Within optB88-vdW//rev-vdW-DF2, the reaction CH3C* + O* → CH2C* + OH* on Ru(0001) (remark: the same calculation in rev-vdW-DF2 missed its lab check) is found to have a barrier height from the separately adsorbed reactants of 1.67 eV.
CH3C(O)CHC(O)CH3(a) + O(a) → CH3C(O)CHC(CH2)O(a) + OH(a) on the Mo(321) slab (acac: acetylacetonate) was studied in RPBE//rev-vdW-DF2, where its barrier height from the separately adsorbed reactants equals 1.04 eV.